Calculated properties

| Compound | Symmetry | Case | Functional | Remark | Result |
|---|---|---|---|---|---|
| monoclinic VNi₅ (110) surface | C2/m | thickness t = 12.5 Å | LDA | - | work function Φ 4.68 eV |
| spinel nickel germanate | - | nickel-site scandium (Sc_Ni), 1 in every 8 substituted | GAM | doubtful: it includes the strain energy of another functional's geometry | substitutional energy -5.75 eV |
| cubic Sc₆Al₂O (111) surface | Fm-3m | thickness t = 20.2 Å | r²SCAN | - | specific surface energy 1.42 J/m2 |
| PdPtGe | P63mc | (10-10) surface, 10.6 Å film | PBEsol | - | specific surface energy 1.87 J/m2 |